Computed values

Compound  Symmetry  System  Functional  Average volume per atom [Å³ per atom]
BeZnTe2  P-4m2  +1.5% biaxial strain in the (001) plane  WC  25